Simulation summary

Task: estimate the PET-OMat-S (machine-learned potential) result for Li2TaNbO6 (Amm2) (+1% (001) biaxial strain).
Answer: atomic volume 14.5 Å3/atom

Task: estimate the mBEEF result for Ta2Zr2GeSi (P4mm).
Answer: DOS within ~0.2 eV of EF 0.623 states/eV per atom

Q: What does DFT-LDA give for IrRu7 (Fm-3m) (on the lattice of IrPt7)?
A: The DOS within ~0.2 eV of EF is 1.175 states/eV per atom.

Task: estimate the GGA-PBEsol result for Ca2Ta2O7 (Fd-3m).
Answer: enthalpy of formation -3.10 eV per atom

Q: What does GGA-PBEsol give for Mg7ZnGe4 (P-43m)?
A: The isotropic shear modulus μ (Hill approximation) is 38.30 GPa, the Hill-averaged Young's modulus is 92.90 GPa, the ω_max(Γ) of the simulation cell is 320.1 cm⁻¹, the Poisson's ratio from the Hill-averaged bulk and shear moduli is 0.213, the longitudinal sound velocity vl (polycrystalline) is 5.492 km s⁻¹ and the polycrystalline shear wave velocity is 3.317 km s⁻¹.

Q: What does optB86b-vdW give for CaLaGaSi (Amm2)?
A: The enthalpy of formation is -0.65 eV per atom.

Q: What does r2SCAN meta-GGA give for Cd6Te3S2Se (Cm)?
A: The atomic volume is 30.6 Å3/atom.

Task: estimate the PET-OMAD-S (machine-learned potential) result for MgZr2Rh (P4mm) (+1.5% strain along [110], no Poisson relaxation).
Answer: softest optical mode frequency at q = 0 (negative if unstable) 118.3 cm⁻¹

Q: What does PET-OMat-S (machine-learned potential) give for ZnSn2 (Fm-3m)?
A: The bulk modulus K is 50 GPa.

Q: What does PBEsol+SOC give for FePd2Cu (P4/mmm) (under uniaxial strain of +1.5% in the [001] direction)?
A: The net magnetization is 0.88 μB/atom.

Q: What does GGA-PBEsol give for Mg3CdHg2Se6 (C2/m) (remark: doubtful)?
A: The low-frequency dielectric constant is 9.8.

Task: estimate the r2SCAN meta-GGA result for Tl2ThSnS4 (P2/m).
Answer: atomic volume 28.2 Å3/atom